DFT results

CsKCl2 [P4/mmm] by PET-MAD-S 1.6 (machine-learned potential) -> alloy formation enthalpy from the Fm-3m parent compounds KCl and CsCl 49.23 meV/atom